Computed values

RhPtAgAl [F-43m], at a pressure of 15 GPa by r²SCAN → electronic DOS in a window of about ±0.2 eV centered on the Fermi energy 0.511 states/eV per atom, average Fermi velocity 4.950 10⁵ m/s
Hf₃NbC₂Si₂ [P3m1], uniaxial strain ε = +4.5% along [1-100] by DFT-LDA → electronic DOS in a window of about ±0.2 eV centered on the Fermi energy 0.418 states/eV per atom
Hf₂S₃ [C2/m] by HSE12 → electronic DOS in a window of about ±0.2 eV centered on the Fermi energy 0.312 states/eV per atom
Ga₂Se₂Te [R3m] by r2SCAN+rVV10 → electronic DOS in a window of about ±0.2 eV centered on the Fermi energy 0.252 states/eV per atom
CuInSn [R-3m] by DFT-LDA → electronic DOS in a window of about ±0.2 eV centered on the Fermi energy 0.421 states/eV per atom
Ca₆AlSnO₂ [Fm-3m], (001) biaxial strain, ε = -1.5% by SOGGA → electronic DOS in a window of about ±0.2 eV centered on the Fermi energy 0.562 states/eV per atom, energy relative to the unstrained structure 2.999 meV atom⁻¹, direction-averaged in-plane stress σip (positive for tension) -1.471 GPa
Mn2RuAuSb2 [P-4m2] by WC → electronic DOS in a window of about ±0.2 eV centered on the Fermi energy 0.499 states/eV per atom, spin polarisation of the electronic states near the Fermi level 58.90 %, maximum atom-resolved spin moment 3.592 μB
MnVCl₄I₂ [C2/m] by r2SCAN+rVV10 (remark: doubtful) → electronic DOS in a window of about ±0.2 eV centered on the Fermi energy 0.437 states/eV per atom
Fe₇Ni₃ [C2/m], uniaxial strain ε = +1% along [001] by r²SCAN → electronic DOS in a window of about ±0.2 eV centered on the Fermi energy 0.739 states/eV per atom, spin polarisation of the electronic states near the Fermi level -66.47 %, maximum atom-resolved spin moment 2.802 μB
La2Pd2Ag [Cmmm], -1% biaxial strain in the (001) plane by r2SCAN-L → electronic DOS in a window of about ±0.2 eV centered on the Fermi energy 0.711 states/eV per atom
NaAuSe₂ [C2/m] by r²SCAN → electronic DOS in a window of about ±0.2 eV centered on the Fermi energy 0.088 states/eV per atom
Ir₇Pd₂ [P-62m] by r²SCAN → electronic DOS in a window of about ±0.2 eV centered on the Fermi energy 1.282 states/eV per atom, polycrystalline shear modulus in the Voigt-Reuss-Hill approximation 70.36 GPa, VRH Young's modulus 196.4 GPa, elastic stiffness coefficient c11 414.5 GPa, elastic stiffness coefficient c12 340.9 GPa, elastic stiffness coefficient c13 182.8 GPa
CrRh4 [I4/m] by WC → electronic DOS in a window of about ±0.2 eV centered on the Fermi energy 1.118 states/eV per atom, spin polarisation of the electronic states near the Fermi level 16.87 %, maximum atom-resolved spin moment 1.842 μB
Fe6BGe2 [P-62m] by AM05 → electronic DOS in a window of about ±0.2 eV centered on the Fermi energy 0.526 states/eV per atom, spin polarisation of the electronic states near the Fermi level -37.96 %, maximum atom-resolved spin moment 2.172 μB
Ag₂MnGeSe₄ [I-42m] by DFT-LDA → electronic DOS in a window of about ±0.2 eV centered on the Fermi energy 0.150 states/eV per atom, spin polarisation of the electronic states near the Fermi level 50.91 %, maximum atom-resolved spin moment 4.111 μB
L12 Fe₃Ga, +1.5% axial strain along [111] at fixed cross-section by DFT-LDA → electronic DOS in a window of about ±0.2 eV centered on the Fermi energy 0.721 states/eV per atom, average Fermi velocity 2.574 10⁵ m/s, spin polarisation of the electronic states near the Fermi level 6.80 %, maximum atom-resolved spin moment 2.214 μB, energy relative to the unstrained structure 2.868 meV atom⁻¹, σ (uniaxial, tension positive) 5.557 GPa; vs experiment: unstrained Fe3Ga (Fm-3m): ordered moment 2.18 μB (for Fe, 298 K, site D)
AuAg [I4₁/amd], initial structure: I41/amd by LDA (VWN) → electronic DOS in a window of about ±0.2 eV centered on the Fermi energy 0.267 states/eV per atom, average Fermi velocity 11.97 10⁵ m/s
SrNiCuSi [P6₃mc], uniaxial strain ε = +1.6% along [11-20] by v2-sregTM → electronic DOS in a window of about ±0.2 eV centered on the Fermi energy 0.457 states/eV per atom
VSe [P6₃/mmc] by r²SCAN (remark: not the ground state; doubtful: the average over energy may be far from the value at the Fermi level itself, and can even change the other way) → electronic DOS in a window of about ±0.2 eV centered on the Fermi energy 0.089 states/eV per atom
Au₇Zn₂ [P-31m] by r²SCAN → electronic DOS in a window of about ±0.2 eV centered on the Fermi energy 0.241 states/eV per atom
V₅Si [Cmmm], (001) biaxial strain, ε = -2% by r²SCAN → electronic DOS in a window of about ±0.2 eV centered on the Fermi energy 0.893 states/eV per atom, energy relative to the unstrained structure 7.344 meV atom⁻¹, direction-averaged in-plane stress σip (positive for tension) -3.963 GPa
AgPd₂Zn [P4/mmm], input structure: Cmmm, No. 65 by GGA-PBEsol → electronic DOS in a window of about ±0.2 eV centered on the Fermi energy 0.194 states/eV per atom, average Fermi velocity 7.548 10⁵ m/s, ΔE (vs. Fm-3m phase) 9.31 meV atom⁻¹, Voigt-Reuss-Hill Poisson ratio ν_VRH 0.374, longitudinal sound velocity vl (polycrystalline) 4.488 km s⁻¹, transverse wave speed cT in a polycrystalline solid 2.010 km s⁻¹
Ta₂WTe₃S₃ [Cm] by optPBE-vdW → electronic DOS in a window of about ±0.2 eV centered on the Fermi energy 0.287 states/eV per atom
ordered BaZnGe₀.₅Sn₀.₅ [P-6m2], uniaxial strain ε = +3% along [0001] by TASK → electronic DOS in a window of about ±0.2 eV centered on the Fermi energy 0.184 states/eV per atom
GeSnS2Te2 [P-3m1] by HSE06+D3(BJ) → electronic DOS in a window of about ±0.2 eV centered on the Fermi energy 0.248 states/eV per atom
Co₃CuAl₄ [P4/mmm] by AM05 → electronic DOS in a window of about ±0.2 eV centered on the Fermi energy 0.391 states/eV per atom
Y₂Re₂CSi₂ [C2/m], at a pressure of 3 GPa by r²SCAN → electronic DOS in a window of about ±0.2 eV centered on the Fermi energy 0.515 states/eV per atom
Ta₃Co₂Mo₄ [P-3m1] by vdW-DF2 → electronic DOS in a window of about ±0.2 eV centered on the Fermi energy 0.998 states/eV per atom, spin polarisation of the electronic states near the Fermi level 14.21 %, maximum atom-resolved spin moment 1.322 μB
LaPtInO₆ [P312], lattice parameters set to LaPtAlO₆ values by MS2 → electronic DOS in a window of about ±0.2 eV centered on the Fermi energy 0.840 states/eV per atom
HfPt₂Se₅Te [P3m1], (0001) biaxial strain, ε = +0.75% by HSE12s+SOC → electronic DOS in a window of about ±0.2 eV centered on the Fermi energy 0.069 states/eV per atom
AuNiP [P4/nmm] by GGA-PBEsol → electronic DOS in a window of about ±0.2 eV centered on the Fermi energy 0.670 states/eV per atom
HfNb9 [P4/mmm] by TPSS → electronic DOS in a window of about ±0.2 eV centered on the Fermi energy 1.571 states/eV per atom